[r2SCAN-D4//ωB97X-D3(BJ)] reactant complex of the gas-phase abstraction Si(CH3)3(N(CH3)2) + Cl → Si(CH3)3(N(CH2)(CH3)) + HCl, total electron spin 1/2 (remark: not checked against measurements): ΔH_298 with respect to the isolated reactants = -124.2 kJ mol⁻¹
[r2SCAN] c-Si, nearest-neighbor As_Si–Si_i pair, μ_tot(q = +2) = 1 μB, μ_tot(q = +1) = 0 μB, q = +1 in a metastable atomic configuration (remark: one charge is never the lowest (negative U); it has rearranged away from the named sites; the pair isn't bound at some charges; such barriers missed their lab check, and real ones can be far lower): Marcus-theory energy barrier to electron capture, initial charge +2 = 0.19 eV, classical hole capture barrier at charge +1 from the configuration coordinate diagram = 0.01 eV, Marcus barrier for hole capture in charge state +1 = 0.01 eV
[PBEsol] theta-Al2O3 [C2/m], Ar migration by the interstitial mechanism, path: the lowest for long-range travel along one line, charge 0 (remark: not checked against measurements): migration barrier = 0.31 eV, volume of migration, defined as +∂Em/∂p = 0.0 Å^3, biaxial strain sensitivity of the activation energy for migration, (001) plane, tension positive = -10 meV/%, dE_m/dε (uniaxial stress ∥ [100], tensile ε > 0) = 24 meV/%
[LDA] layered hexagonal (held flat) AlN with Sr on 8.33% of the cation sites and Zr on 8.33% of the cation sites, stress-free, one quasi-random Al40Sr4Zr4N48 cell (remark: not checked against measurements): relative energy (wurtzite phase = 0) = 216.5 meV per formula unit
[transition-state theory on r2SCAN+rVV10] normal-density amorphous SiO2 generated by bond switching, reaction Si-O + HCl → Si-Cl + H-O of one molecule with one Si-O bond, for cleavage of one 1.62 Å bond selected for a low transition-state energy, where the attacked Si has 4 O neighbors and the departing O has 2 Si neighbors, with an Si–O–Si angle of 122° (remark: not checked against measurements; the glass is a bond-switching model; the attacked bond doesn't fully break; no tunnelling or back reaction): lg A at 25 °C (prefactor A in s⁻¹, incl. ZPVE contribution) = 13.3, log10 of the rate constant in s⁻¹ from the pre-reaction complex at 400 °C = 8.3, log10 per-bond rate (s⁻¹, equilibrated with 1 bar of gas, 400 °C) = 1.8, lg A at 400 °C (prefactor A in s⁻¹, incl. ZPVE contribution) = 12.9, log10 of the rate constant in s⁻¹ from the pre-reaction complex at 900 °C = 10.1, log10 per-bond rate (s⁻¹, equilibrated with 1 bar of gas, 900 °C) = 3.5
[rev-vdW-DF2] CH3CCHC(CH2)O* dissociating to CH3CCHCCH2* + O* on Al/Cu-terminated θ-CuAl2(101) (remark: not checked against measurements): reaction energy with each species adsorbed separately = -0.91 eV
[rev-vdW-DF2] AlN(10-10), with one OH on each top Al and one H on each top N, band of the antisymmetric N-C stretch of CH3 bonded to N (3 modes per cell) at the reacting site after the step O-H* + Hf(NMe2)4 → O-Hf(NMe2)3* + HNMe2, 0.9 nm² cell (remark: not checked against measurements; the product may have lower forms): infrared band strength per cell for out-of-plane polarisation = 15 km/mol
[PBEsol] clean (111) surface of iridium, band of the C-H stretch of CH bonded to two C and Ru (the lower in wavenumber of 2 such; one mode per cell) at the reacting site after the step Ru(EtCp)2 → C14H17Ru* + H* (Ru(EtCp)2 dissociates at a C-H bond of an ethyl's CH3), cell area 1.0 nm² (remark: the product may have lower forms): average interatomic distance in the bonds that stretch = 1.097 Å